Calculated properties

Q: What does PBE0-D3(BJ)//ωB97X-D3(BJ) give for the gas-phase dissociative ionization e⁻ + InMe2(SMe) → InMe2 + SMe⁺ (rearranged) + 2 e⁻ (remark: not checked against measurements)?
A: The thermodynamic energy threshold E_thr at 0 K is 11.07 eV.

Task: estimate the PBE0-D3(BJ)//ωB97X-D3(BJ) result for the gas-phase dissociative ionization e⁻ + NbF5(NMe3) → NbF5⁺ + NMe3 + 2 e⁻ (remark: not checked against measurements).
Answer: thermodynamic energy threshold E_thr at 0 K 14.33 eV

Task: estimate the PBE0-D3(BJ)//ωB97X-D3(BJ) result for the gas-phase dissociative electron attachment e⁻ + PMe2(NEtMe) → PMe(NEtMe)⁻ + CH3 (remark: not checked against measurements).
Answer: thermodynamic energy threshold E_thr at 0 K 2.47 eV

Q: What does r2SCAN-D4//ωB97X-D3(BJ) give for the gas-phase dissociative ionization e⁻ + ScCp2(SiH3) → ScCp(SiH3)⁺ + Cp + 2 e⁻ (remark: not checked against measurements)?
A: The thermodynamic energy threshold E_thr at 0 K is 10.32 eV.

Q: What does PBE0-D3(BJ)//ωB97X-D3(BJ) give for the gas-phase ion-pair formation e⁻ + BMe2(dmp) → BMe2⁻ + dmp⁺ (rearranged) + e⁻ (dmp: 3-dimethylaminopropyl) (remark: not checked against measurements)?
A: The thermodynamic energy threshold E_thr at 0 K is 9.89 eV.

Q: What does PBE0-D3(BJ)//ωB97X-D3(BJ) give for the gas-phase dissociative ionization e⁻ + AsH(OiPr)2 → As(OiPr)2⁺ + H + 2 e⁻ (remark: not checked against measurements)?
A: The thermodynamic energy threshold E_thr at 0 K is 9.40 eV.

Task: estimate the PBE0-D3(BJ)//ωB97X-D3(BJ) result for the gas-phase dissociative electron attachment e⁻ + NbCl4(NHtBu) → NbCl3(NHtBu)⁻ + Cl (remark: not checked against measurements).
Answer: thermodynamic energy threshold E_thr at 0 K 1.28 eV

Q: What does B2GP-PLYP-D3(BJ)//ωB97X-D3(BJ) give for the gas-phase dissociative electron attachment e⁻ + SbH2(NHtBu) → SbH2 + NHtBu⁻ (remark: not checked against measurements)?
A: The thermodynamic energy threshold E_thr at 0 K is 1.62 eV.

Task: estimate the B2GP-PLYP-D3(BJ)//ωB97X-D3(BJ) result for the gas-phase dissociative ionization e⁻ + PH2(NMe2) → PH2 + NMe2⁺ (rearranged) + 2 e⁻ (remark: not checked against measurements).
Answer: thermodynamic energy threshold E_thr at 0 K 8.49 eV

Q: What does B2GP-PLYP-D3(BJ)//ωB97X-D3(BJ) give for the gas-phase dissociative electron attachment e⁻ + V(NtBu)I3 → VI3 + NtBu⁻ (remark: not checked against measurements; the double hybrid and the other functionals disagree; an electronic state is unsure)?
A: The thermodynamic energy threshold E_thr at 0 K is 5.56 eV.

Q: What does r2SCAN-D4//ωB97X-D3(BJ) give for the gas-phase dissociative electron attachment e⁻ + V(SiMe3)Cl3 → VCl3 + SiMe3⁻ (remark: not checked against measurements)?
A: The thermodynamic energy threshold E_thr at 0 K is 1.06 eV.

Task: estimate the PBE0-D3(BJ)//ωB97X-D3(BJ) result for the gas-phase dissociative ionization e⁻ + Ti(OMe)3(OSiMe3) → Ti(OMe)3⁺ + OSiMe3 + 2 e⁻ (remark: not checked against measurements).
Answer: thermodynamic energy threshold E_thr at 0 K 11.30 eV

Q: What does PBE0-D3(BJ)//ωB97X-D3(BJ) give for the gas-phase dissociative ionization e⁻ + SiMe2(NMe2) → SiMe2 + NMe2⁺ (rearranged) + 2 e⁻ (remark: not checked against measurements)?
A: The thermodynamic energy threshold E_thr at 0 K is 8.85 eV.

Q: What does ωB97M-V//ωB97X-D3(BJ) give for the gas-phase ion-pair formation e⁻ + Ti(OMe)4(AsH3) → Ti(OMe)3(AsH3)⁺ + OCH3⁻ + e⁻ (remark: not checked against measurements)?
A: The thermodynamic energy threshold E_thr at 0 K is 7.85 eV.

Task: estimate the CCSD(T)//ωB97X-D3(BJ) result for the gas-phase ion-pair formation e⁻ + SiMe2Ph → SiMePh⁺ + CH3⁻ + e⁻ (remark: not checked against measurements).
Answer: thermodynamic energy threshold E_thr at 0 K 10.07 eV

Q: What does PBE0-D3(BJ)//ωB97X-D3(BJ) give for the gas-phase dissociative ionization e⁻ + SeCl(NEt2) → SeCl + NEt2⁺ (rearranged) + 2 e⁻ (remark: not checked against measurements)?
A: The thermodynamic energy threshold E_thr at 0 K is 7.43 eV.

Task: estimate the B2GP-PLYP-D3(BJ)//ωB97X-D3(BJ) result for the gas-phase dissociative ionization e⁻ + LaCp2(SH) → LaCp2 + SH⁺ + 2 e⁻ (remark: not checked against measurements).
Answer: thermodynamic energy threshold E_thr at 0 K 14.40 eV

Q: What does CCSD(T)//ωB97X-D3(BJ) give for the gas-phase dissociative ionization e⁻ + TaCl5(NH3) → TaCl5 + NH3⁺ + 2 e⁻ (remark: not checked against measurements)?
A: The thermodynamic energy threshold E_thr at 0 K is 11.36 eV.

Task: estimate the CCSD(T)//ωB97X-D3(BJ) result for the gas-phase ion-pair formation e⁻ + PCl2(OtBu) → PCl(OtBu)⁺ + Cl⁻ + e⁻ (remark: not checked against measurements).
Answer: thermodynamic energy threshold E_thr at 0 K 6.98 eV

Q: What does CCSD(T)//ωB97X-D3(BJ) give for the gas-phase dissociative ionization e⁻ + BCl3(NMe3) → BCl3 + NMe3⁺ + 2 e⁻ (remark: not checked against measurements)?
A: The thermodynamic energy threshold E_thr at 0 K is 9.24 eV.

Task: estimate the PBE0-D3(BJ)//ωB97X-D3(BJ) result for the reaction GaCl2(NiPr2)(g) + e⁻ → GaCl(NiPr2)⁺(g) + Cl⁻(g) + e⁻ (remark: not checked against measurements).
Answer: thermodynamic energy threshold E_thr at 0 K 7.24 eV

Q: What does PBE0-D3(BJ)//ωB97X-D3(BJ) give for the gas-phase dissociative ionization e⁻ + Co(acac)(CO) → Co(CO)⁺ + acac + 2 e⁻ (acac: acetylacetonato) (remark: not checked against measurements)?
A: The thermodynamic energy threshold E_thr at 0 K is 11.32 eV.

Q: What does PBE0-D3(BJ)//ωB97X-D3(BJ) give for electron-impact dissociative ionization of gaseous TiCl3(Me-amd) to neutral TiCl3 and a rearranged Me-amd⁺ cation, with 2 electrons leaving (Me-amd: N,N'-dimethylacetamidinato) (remark: not checked against measurements)?
A: The thermodynamic energy threshold E_thr at 0 K is 11.66 eV.

Q: What does r2SCAN-D4//ωB97X-D3(BJ) give for the gas-phase dissociative electron attachment e⁻ + AlMe3(AsH3) → AlMe2(AsH3)⁻ (as loosely held pieces) + CH3 (remark: not checked against measurements; another form is lower in this method)?
A: The thermodynamic energy threshold E_thr at 0 K is 2.70 eV.

Task: estimate the PBE0-D3(BJ)//ωB97X-D3(BJ) result for the gas-phase dissociative ionization e⁻ + SiF3(iPr-amd) → SiF2(iPr-amd)⁺ + F + 2 e⁻ (iPr-amd: N,N'-diisopropylacetamidinato) (remark: not checked against measurements).
Answer: thermodynamic energy threshold E_thr at 0 K 11.26 eV

Q: What does CCSD(T)//ωB97X-D3(BJ) give for the gas-phase ion-pair formation e⁻ + HfCl2(OiPr) → HfCl(OiPr)⁺ + Cl⁻ + e⁻ (remark: not checked against measurements)?
A: The thermodynamic energy threshold E_thr at 0 K is 8.33 eV.

Task: estimate the CCSD(T)//ωB97X-D3(BJ) result for the gas-phase dissociative ionization e⁻ + Mg(NH2)(OtBu) → Mg(NH2) + OtBu⁺ (rearranged) + 2 e⁻ (remark: not checked against measurements).
Answer: thermodynamic energy threshold E_thr at 0 K 10.28 eV

Task: estimate the r2SCAN-D4//ωB97X-D3(BJ) result for the gas-phase dissociative ionization e⁻ + AlMe2(iPr-amd) → AlMe2 + iPr-amd⁺ (rearranged) + 2 e⁻ (iPr-amd: N,N'-diisopropylacetamidinato) (remark: not checked against measurements).
Answer: thermodynamic energy threshold E_thr at 0 K 10.68 eV

Q: What does ωB97M-V//ωB97X-D3(BJ) give for the gas-phase ion-pair formation e⁻ + AsMe2(NHtBu) → AsMe(NHtBu)⁺ + CH3⁻ + e⁻ (remark: not checked against measurements)?
A: The thermodynamic energy threshold E_thr at 0 K is 8.87 eV.

Q: What does CCSD(T)//ωB97X-D3(BJ) give for the gas-phase EI fragmentation pathway Co(CO)3(NO) + e⁻ → [Co(CO)3]⁺ + NO + 2e⁻ (remark: not checked against measurements; a large triples correction)?
A: The thermodynamic energy threshold E_thr at 0 K is 9.57 eV.

Q: What does r2SCAN-D4//ωB97X-D3(BJ) give for the gas-phase dissociative electron attachment e⁻ + Se(NH2)(OtBu) → Se(OtBu)⁻ + NH2 (remark: not checked against measurements)?
A: The thermodynamic energy threshold E_thr at 0 K is 0.69 eV.

Task: estimate the ωB97M-V//ωB97X-D3(BJ) result for the gas-phase dissociative ionization e⁻ + Co(MeCp)(C4H6) → Co(MeCp)⁺ + 1,3-C4H6 + 2 e⁻ (ligand: butadiene) (remark: not checked against measurements; the double hybrid and the other functionals disagree).
Answer: thermodynamic energy threshold E_thr at 0 K 8.83 eV